Computed values

According to r2SCAN+rVV10, copper zinc silicon selenide (Cu₂ZnSiSe₄) (No. 121) has a V/N of 21 Å³ per atom.

At the r²SCAN level, CaTe₂O₅ (No. 14) shows a crystallographic density Dx of 4.56 g/cm3, an energy above the convex hull of competing phases of -15 meV/atom and an E_coh per atom of 4.36 eV/atom.

At the HSE06+D3 level, NaSnP (No. 186) shows a net magnetic moment μ of 0.0 μB per atom.

According to r2SCAN+rVV10, Bi₃S₄ (No. 166) has a calculated electronic band gap of an unsupported layer of 0.00 eV.

At the r2SCAN+rVV10 level, ZnIn₂SnO₆ (No. 146) shows an electron density-of-states effective mass of 0.21 m_0, a density of states effective mass of holes mdh of 7.25 m_0, a minimum energy separation to the next conduction band for states near the CBM of 4.06 eV, a m*e along the lightest axis of 0.21 m_0, an electron effective mass in the heaviest direction of 0.21 m_0 and an energy separation between the CBM and the opposite-spin conduction band edge of 0.00 eV.

According to r²SCAN, B3 beryllium sulfide has a V/N of 14 Å³ per atom.

At the r²SCAN level, Sm8Pd7BiSb16 (I-4m2) shows a crystallographic density Dx of 8.65 g/cm3, an energy above the convex hull of competing phases of 77 meV/atom and a D(EF) of 0.42 per eV per atom.

According to r2SCAN+U+rVV10, NiTc3O8 (R-3m) has a heat of formation of -1.4 eV/atom.

At the r2SCAN+rVV10 level, aluminum nitride (AlN) (NM calculation) shows a calculated Eg of 4.9 eV. Experiment gives AlN (2H, P63mc) a band gap of 6.2 eV (300 K).

According to LDA, Y₄HfN₅ (No. 71) has a net magnetic moment μ of 0.0 μB per atom.

According to derived from HSE06, and from the study of doping limits (r2SCAN+rVV10, against HSE06's band edges), ZnAlAsSe (No. 31) has an energy span from the hole-doping limit to the electron-doping limit of 1.54 eV.

At the r²SCAN level, ordered Ge₀.₅Si₀.₅O₂ (No. 152) (remark: with most of the surface rearranged) shows a degree of elongation of the equilibrium particle shape of 1, an equilibrium morphology flatness of 1.096, a mean specific surface energy of the Wulff polyhedron of 1.02 J/m² and a formation energy at a particle size of 5 nm of -2.255 eV/atom.

According to r2SCAN, against HSE06's band edges, chromium at the tin position in calcium orthostannate (Ca₂SnO₄) (No. 55) has a donor CTL below the CB minimum of 2.80 eV, an acceptor transition level relative to the valence band maximum of 2.75 eV and a deepest defect level measured from the nearest band edge of 1.74 eV.

According to HSE06, PbBiO(PO₄) (No. 2) has a calculated lowest direct bandgap of 4.81 eV.

According to r²SCAN, the (211) surface of Y₃TlN (No. 221) has an E_surf of 1.4 J/m².

According to r²SCAN, the (111) surface of Mo₂MnB₂ (No. 127) has an E_surf of 3.4 J/m².

According to r²SCAN, Li₂Ga₃SbO₈ (No. 166) has a r2SCAN electronic dielectric constant of 3.38.

At the r²SCAN level, the (0001) surface of Pt₂InSn₂ (No. 194) shows a work function Φ of 4.0 eV.

According to r2SCAN+rVV10, a neutral bismuth vacancy in Bi₃SbTe₆ (No. 160) (bismuth chemical potential at its upper limit) has a formation enthalpy of 1.8 eV.

According to r²SCAN, V5Mo4Al (P4/mmm) has a degree of elongation of the equilibrium particle shape of 1, an equilibrium morphology flatness of 1.23, a mean specific surface energy of the Wulff polyhedron of 2.609 J/m², a formation energy at a particle size of 5 nm of 0.142 eV/atom and a Wadell sphericity of the Wulff polyhedron of 0.93.

At the r²SCAN level, the (131) surface of Ba₅YO₆ (No. 12) shows a work function Φ of 2.6 eV.

At the r²SCAN level, NpGa₃ (No. 221) shows a net magnetic moment μ of 0.0 μB per atom.

At the r²SCAN level, hafnium diantimonide (HfSb₂) (No. 12) shows a bulk modulus of 78 GPa.

At the r²SCAN level, the (101̄1) surface of Sr₂₄Hf₅SiO₃₆ (No. 147) shows an E_surf of 1.0 J/m².

According to r2SCAN+rVV10, PrNi2Bi2 (P4/nmm) has a heat of formation of -0.4 eV/atom.

At the r²SCAN level, VO(PO4) (P4/nmm) shows a crystallographic density Dx of 3.27 g/cm3, an energy above the convex hull of competing phases of 17 meV/atom and an E_coh per atom of 5.58 eV/atom.

According to r²SCAN, the (011) surface of imiterite (Ag2HgS2) (P21/c) (remark: on (011), next to Ag and S) has a r2SCAN activation energy for H₂ dissociation from the gas phase of 1.009 eV, a r2SCAN dissociative adsorption energy of H₂ (adjacent fragments) of 0.97 eV and an ETS for H₂ dissociation in r2SCAN of 1.01 eV.

According to r²SCAN, Mn₄Co₅Ga (No. 123) has a lowest energy change on exchanging the positions of two dissimilar atoms of -0.01 eV.

At the an optimally tuned hybrid with spin-orbit coupling level, SrLa4Si3O13 (P63) shows a calculated Eg of 7.4 eV.

According to r²SCAN, the (011) surface of BaPdIn (No. 57) has an E_surf of 0.6 J/m².

According to PBEsol, Y₅Sb₃ (No. 193) has a net magnetic moment μ of 0.0 μB per atom.

According to PBEsol, TiAsTe (No. 71) has a bulk modulus of 97 GPa.